According to PBEsol, a Sn atom occupying a Sb lattice site in hexagonal NaGeSb (P6<sub>3</sub>mc) (1 in every 8 substituted) (remark: doubtful) has a substitutional energy of 0.34 eV.